First-principles data

formula; symmetry; functional; result
MnPt4; I4/m, tetragonal; r2SCAN + spin-orbit coupling; "mL(Mn) with the spin axis along [0.77 1 0] 0.034 Bohr magnetons; mL(Pt) with the spin axis along [0.77 1 0] 0.009 Bohr magnetons; μ_orb of Mn (spins ∥ c) 0.037 Bohr magnetons"
Ni15PtAl4; P4/mmm, tetragonal; r2SCAN + spin-orbit coupling; "μ_orb of Pt (spins ∥ c) 0.121 Bohr magnetons; orbital moment μL of Pt with magnetisation parallel to [110] 0.156 Bohr magnetons"
MnFe3; P4/mmm, tetragonal; r2SCAN + spin-orbit coupling; "μ_orb of Mn (spins ∥ c) 0.002 Bohr magnetons; local orbital moment on Mn for spin quantisation along the a axis 0.005 Bohr magnetons"
RbPbCrCl6; P312, trigonal; r2SCAN + spin-orbit coupling; mL(Cr) with the spin axis along [0 0.07 1] -0.019 Bohr magnetons
ZnMnN; Cm, monoclinic; r2SCAN + spin-orbit coupling; "mL(Mn) with the spin axis along [0.58 0 1] -0.004 Bohr magnetons; μ_orb of Mn (spins ∥ b) 0.001 Bohr magnetons"
HfNi3Pt4; I4/mmm; r2SCAN + spin-orbit coupling; "μ_orb of Hf (spins ∥ c) -0.012 Bohr magnetons; μ_orb of Pt (spins ∥ c) 0.044 Bohr magnetons; local orbital moment on Pt for spin quantisation along the a axis 0.046 Bohr magnetons"
thiospinel CuFeRh4S8; -; r2SCAN + spin-orbit coupling; "orbital moment μL of Fe with magnetisation parallel to [1 −1 1] 0.064 Bohr magnetons; orbital moment μL of Fe with magnetisation parallel to [110] 0.064 Bohr magnetons"
Mn2N; C2/m; r2SCAN + spin-orbit coupling; "μ_orb of Mn (spins ∥ b) 0.000 Bohr magnetons; mL(Mn) with the spin axis along [−0.38 0 1] 0.003 Bohr magnetons"
FeVSe2; P-4m2, tetragonal; r2SCAN + spin-orbit coupling; "μ_orb of Fe (spins ∥ c) 0.060 Bohr magnetons; μ_orb of Se (spins ∥ c) 0.002 Bohr magnetons; local orbital moment on Fe for spin quantisation along the a axis 0.065 Bohr magnetons; local orbital moment on Se for spin quantisation along the a axis 0.002 Bohr magnetons"
Mn2PdAu2; C2/m; r2SCAN + spin-orbit coupling; "orbital moment μL of Mn with magnetisation parallel to [301] 0.008 Bohr magnetons; orbital moment μL of Pd with magnetisation parallel to [301] 0.001 Bohr magnetons; orbital moment μL of Au with magnetisation parallel to [301] 0.011 Bohr magnetons; μ_orb of Mn (spins ∥ b) 0.008 Bohr magnetons"
Cs2MnI2Br4; I4/mmm, tetragonal; r2SCAN + spin-orbit coupling; "μ_orb of I (spins ∥ c) 0.023 Bohr magnetons; μ_orb of Br (spins ∥ c) 0.009 Bohr magnetons; local orbital moment on Mn for spin quantisation along the a axis 0.040 Bohr magnetons; local orbital moment on I for spin quantisation along the a axis 0.087 Bohr magnetons"
Ti2Co3Si; P6_3/mmc, hexagonal; r2SCAN + spin-orbit coupling; "μ_orb of Co (spins ∥ c) 0.013 Bohr magnetons; local orbital moment on Ti for spin quantisation along the a axis -0.005 Bohr magnetons; local orbital moment on Co for spin quantisation along the a axis 0.013 Bohr magnetons"